orthorhombic Ga3Cd2P3Se2 (Pca2_1) was studied in r²SCAN+rVV10, where its mass density equals 4.97 g/cm^3, its energy above the lowest-energy combination of other phases equals 42 meV per atom and its atomization energy per atom equals 3.34 eV atom⁻¹.
Within r²SCAN+rVV10, CuMgNiCoSe4 (P21/m) is found to have a mass density of 6.13 g/cm^3, an energy above the lowest-energy combination of other phases of 146 meV per atom, an atomization energy per atom of 3.81 eV atom⁻¹ and a DOS at E_F of 0.25 per eV per atom.
Ti2VO6 (P21/c) was studied in r²SCAN+U, where its mass density equals 4.41 g/cm^3 and its energy above the lowest-energy combination of other phases equals 18 meV per atom.
Within r²SCAN, tetragonal NO6Zr2PF6 (I4_1md) is found to have a mass density of 2.10 g/cm^3, an energy above the lowest-energy combination of other phases of 97 meV per atom and an atomization energy per atom of 5.34 eV atom⁻¹.
Within r²SCAN+rVV10, monoclinic Pd5Te4 (C2) is found to have a mass density of 8.43 g/cm^3, an energy above the lowest-energy combination of other phases of 66 meV per atom, an atomization energy per atom of 3.90 eV atom⁻¹ and a DOS at E_F of 0.43 per eV per atom.
Within r²SCAN+U+rVV10, CuZnVO4 (I212121) is found to have a mass density of 4.72 g/cm^3 and an energy above the lowest-energy combination of other phases of 27 meV per atom.
Within r²SCAN+rVV10, triclinic NiSi2Se5F (P1) is found to have a mass density of 4.06 g/cm^3, an energy above the lowest-energy combination of other phases of 46 meV per atom, an atomization energy per atom of 4.04 eV atom⁻¹ and a DOS at E_F of 0.15 per eV per atom.
monoclinic BiGaO5C (C2/m) was studied in r²SCAN+rVV10, where its mass density equals 6.90 g/cm^3, its energy above the lowest-energy combination of other phases equals 4 meV per atom and its atomization energy per atom equals 5.12 eV atom⁻¹.
Within r²SCAN, tetragonal Mg3Cu8O16 (P-4) is found to have a mass density of 5.06 g/cm^3, an energy above the lowest-energy combination of other phases of 143 meV per atom, an atomization energy per atom of 4.01 eV atom⁻¹ and a DOS at E_F of 0.44 per eV per atom.
Within r²SCAN, BaHf5Sn3 (Pbcm) is found to have a mass density of 9.17 g/cm^3, an energy above the lowest-energy combination of other phases of 109 meV per atom, an atomization energy per atom of 5.19 eV atom⁻¹ and a DOS at E_F of 0.52 per eV per atom.
HgThMoSe6 (P1) was studied in r²SCAN+rVV10, where its mass density equals 6.75 g/cm^3, its energy above the lowest-energy combination of other phases equals 42 meV per atom and its atomization energy per atom equals 4.22 eV atom⁻¹.
Within r²SCAN+rVV10, YC (P21/c) is found to have a mass density of 4.91 g/cm^3, an energy above the lowest-energy combination of other phases of 28 meV per atom, an atomization energy per atom of 6.48 eV atom⁻¹ and a DOS at E_F of 0.31 per eV per atom.